Computed values

We ran PBEsol ΔSCF on r2SCAN+rVV10 geometries on a Br atom (bonded to Ti, and to Ir of the surface; one of 3 alike) of intact adsorbed TiBr4 on O-covered Ir(111) (0.25 ML, fcc sites, 2×2) (surface coverage 0.98 nm⁻²) (remark: not checked against measurements; at best metastable, as a reacted form is lower; a bond of the surface opens) and found that its core-level Br 3d5/2 binding-energy shift (relative to Br bonded to Ti in gaseous TiBr4, after adding the adsorbate-free surface's work function) is -1.71 eV.